Calculated properties

crystal	case	theory	remark	Hf 4f7/2 binding energy shift relative to the substrate peak [eV]	Hf 4f7/2 core-level shift excluding final-state screening, relative to the same line of the substrate [eV]	screening component of the substrate-referenced hafnium 4f7/2 binding-energy shift [eV]
a-HfO2 with F coverage of 6.7 nm⁻²	surface Hf atom (bonded to 4 O and 2 F, and to N of the adsorbate; 3.3 Å below the adsorbate-free surface's top heavy atom) beside intact adsorbed N2H4, θ = 0.84 nm⁻²	r²SCAN ΔSCF on r²SCAN+rVV10 geometries	its lab check passed, but had no case like this; one small patch, and a learned potential made the glass; the surface is metastable, as it has a lower form; a bond of the surface opens; less sure for a transition metal in a compound	0.74	0.58	0.16